Relaxed structures from a DFT study of Sc on Al's site next to a vacancy of N in AlN (P63mc)

They can include metastable forms, forms that only their symmetry keeps from distorting, and reference structures, such as a clean host or a free molecule. Many lattices were held, and may come from another functional. Learned potentials proposed many of the starting structures, and made any amorphous part.

A supercell with the defect (79 Al, 79 N and 1 Sc atoms, charge +1), relaxed in r2SCAN:
159
Lattice="-12.4285 0 0 6.2142 -5.3817 9.9579 -1.5536 13.4542 0" pbc="T T T"
Al -9.325 1.802 0.001
Al -3.103 1.802 0.001
Al -10.875 4.489 0.01
Al -1.555 4.491 0.011
Al -12.43 7.176 0.003
Al -3.107 7.176 0.001
Al -7.767 9.865 0.019
Al -12.431 12.558 0.004
Al -3.104 12.558 0.003
N -10.874 -0.896 1.905
N -7.781 -0.875 1.898
N -4.647 -0.875 1.898
N -1.554 -0.896 1.905
N -9.326 1.803 1.899
N -6.214 1.802 1.896
N -3.102 1.802 1.899
N -0.001 1.795 1.899
N -10.878 4.484 1.903
N -7.77 4.484 1.898
N -4.657 4.483 1.897
N -1.553 4.488 1.905
N -9.324 7.163 1.891
N -6.213 7.162 1.89
N -3.106 7.175 1.901
N 0 7.176 1.902
N -10.886 9.872 1.891
N -4.65 9.871 1.891
N -1.554 9.869 1.897
N -7.768 9.883 1.993
Al -7.767 11.721 2.376
Al -10.878 0.901 2.487
Al -7.772 0.927 2.478
Al -4.655 0.926 2.479
Al -1.552 0.901 2.488
Al -9.325 3.595 2.492
Al -6.213 3.598 2.487
Al -3.103 3.594 2.493
Al -0.002 3.587 2.493
Al -10.882 6.272 2.496
Al -7.768 6.275 2.488
Al -4.654 6.272 2.492
Al -1.553 6.279 2.496
Al -9.366 8.942 2.473
Al -6.17 8.941 2.472
Al -3.098 8.967 2.489
Al -0.009 8.967 2.489
Al -10.882 11.658 2.48
Al -4.653 11.657 2.48
Al -1.553 11.659 2.487
N -9.297 -1.801 4.386
N -3.131 -1.802 4.386
N 0 -1.795 4.389
N -7.766 0.925 4.377
N -4.661 0.925 4.379
N -1.557 0.893 4.39
N 1.556 0.896 4.389
N -9.324 3.594 4.392
N -6.213 3.598 4.388
N -3.101 3.588 4.393
N -0.004 3.579 4.394
N -7.768 6.28 4.389
N -4.645 6.259 4.392
N -1.553 6.275 4.396
N 1.538 6.258 4.395
N -9.428 8.904 4.353
N -6.109 8.904 4.353
N -3.088 8.965 4.389
N -0.019 8.966 4.389
Sc -7.768 9.942 4.87
Al -1.55 -0.894 4.979
Al 1.55 -0.893 4.979
Al -7.803 -0.828 4.978
Al -4.625 -0.829 4.977
Al -9.333 1.81 4.98
Al -6.215 1.818 4.981
Al -3.094 1.808 4.984
Al -0.001 1.791 4.983
Al -7.769 4.487 4.98
Al -4.652 4.478 4.986
Al -1.551 4.484 4.987
Al 1.544 4.474 4.986
Al -9.341 7.142 4.984
Al -6.195 7.142 4.983
Al -3.101 7.17 4.984
Al -0.005 7.17 4.985
Al -4.624 9.85 4.985
Al -1.554 9.866 4.984
Al 1.516 9.85 4.985
N -6.214 -3.578 6.937
N -3.106 -3.588 6.878
N 0 -3.585 6.882
N 3.106 -3.588 6.878
N -7.758 -0.897 6.86
N -4.671 -0.897 6.86
N -1.558 -0.899 6.873
N 1.558 -0.898 6.873
N -6.215 1.796 6.874
N -3.108 1.794 6.882
N 0 1.792 6.883
N 3.11 1.792 6.875
N -7.768 4.485 6.879
N -4.657 4.481 6.887
N -1.553 4.484 6.892
N 1.55 4.479 6.888
N -9.323 7.173 6.881
N -6.213 7.174 6.88
N -3.105 7.175 6.89
N -0.002 7.175 6.89
Al -6.214 -1.783 7.497
Al -3.105 -1.797 7.468
Al 0 -1.791 7.468
Al 3.105 -1.797 7.467
Al -7.766 0.908 7.473
Al -4.664 0.908 7.472
Al -1.553 0.895 7.469
Al 1.556 0.897 7.468
Al -6.216 3.591 7.47
Al -3.104 3.589 7.48
Al -0.002 3.585 7.479
Al 3.108 3.587 7.469
Al -7.768 6.278 7.471
Al -4.661 6.277 7.47
Al -1.553 6.276 7.479
Al 1.553 6.275 7.47
Al -6.207 8.963 7.481
Al -3.104 8.971 7.471
Al -0.003 8.971 7.471
Al 3.1 8.963 7.481
N -4.657 -4.486 9.377
N -1.554 -4.475 9.37
N 1.555 -4.476 9.37
N 4.657 -4.486 9.377
N -6.215 -1.783 9.38
N -3.113 -1.788 9.363
N 0.001 -1.787 9.365
N 3.113 -1.788 9.363
N -4.663 0.896 9.364
N -1.554 0.895 9.364
N 1.557 0.898 9.365
N 4.661 0.897 9.366
N -6.216 3.586 9.367
N -3.102 3.591 9.39
N -0.006 3.59 9.39
N 3.109 3.586 9.366
N -7.768 6.28 9.371
N -4.663 6.281 9.371
N -1.554 6.28 9.401
N 1.556 6.28 9.371
Al -3.12 7.188 9.941
Al 0.013 7.188 9.941
Al -6.215 -3.586 9.955
Al 0.001 -3.578 9.953
Al -1.555 -0.896 9.957
Al 1.556 -0.894 9.956
Al -3.107 1.785 9.954
Al 0.001 1.784 9.953
Al -4.669 4.486 9.953
Al 1.562 4.485 9.952
Al 4.66 4.485 9.956
